Simulation summary

Formula, Symmetry, System, Functional, Remark, Result, expt.
ScAg2O4, "I41/a, tetragonal", -2% (001) biaxial strain, PBEsol, -, volume 11.1 Å³/atom, -
Ru2Co3Rh, "Pmm2, orthorhombic", -, r2SCAN, doubtful: two programs disagree under PBEsol, spin polarisation near the Fermi level -32.93 %, -
Zr4Ag3Pt5Sn4, "P-43m, cubic", -, MS2, doubtful: it includes the strain energy of another functional's geometry, formation energy -0.62 eV/atom, -
BaBe2ZnB2O6F2, "P-3, trigonal", -, PBEsol, -, volume 10.0 Å³/atom, -
Y6AsP4Bi, C2/m, +1.6% uniaxial strain along [001], LDA (VWN), -, density of states within about 0.4 eV of the Fermi level 0.159 states/eV per atom, -
Sr2FeAsO6, "I4/m, tetragonal", alternating spin-up and spin-down (101) planes, GW (G0W0@r²SCAN), "doubtful: differences from other cells or methods may come from unequal k-meshes, smearings or other settings", calculated band gap 3.41 eV, -
PtNi3, "I4/mmm, tetragonal", FM ordering, r2SCAN, -, net magnetic moment 0.68 μB/atom, Ni0.75Pt0.25 (alloy): saturation moment per atom = 0.44 μB
ordered Hf0.25Zr0.75P, "P-3m1, trigonal", -, r2SCAN, -, volume 18.5 Å³/atom, -
ordered In0.5Sc0.5N, "P-3m1, trigonal", -, r²SCAN+rVV10, -, shear modulus (Hill average) 64.30 GPa; Young's modulus (Hill average) 170.4 GPa; elastic constant C11 230.2 GPa; elastic constant C12 159.9 GPa; elastic constant C13 107.2 GPa, -
PbCu2O3, "Cmmm, orthorhombic", -, MACE-MPA-0 (machine-learned potential), -, bulk modulus 81 GPa, -
FePd8Cu2, "C2/m, monoclinic", +1% (001) biaxial strain, r2SCAN, -, "density of states within about 0.4 eV of the Fermi level 0.809 states/eV per atom; spin polarisation near the Fermi level -30.09 %; largest spin moment on one atom 3.634 μB; energy relative to the unstrained cell 2.195 meV/atom; mean in-plane stress, positive in tension 2.505 GPa", -
ordered TiTa1.5Nb1.5, "Immm, orthorhombic", -, r2SCAN, -, formation energy 0.03 eV/atom, -